According to DFT (PBEsol), TiNbCSi (Pmm2, orthorhombic) has an energy of formation of -0.33 eV/atom.

At the r2SCAN+SOC level, SrAu₂Si₂ (I4/mmm, tetragonal) (on the lattice of LaAu2Si2) shows a density of states within about 0.2 eV of the Fermi level of 0.281 states/eV per atom.

According to DFT (PBEsol), Zn₆GeO₈ (Fm3̄m, cubic) has a mean electron mass of 0.22 m_e.

At the PET-OMat-S (machine-learned potential) level, CaYAg2Ga4 (Amm2) shows a lowest optical phonon at the zone centre (negative if imaginary) of 69.85 cm⁻¹.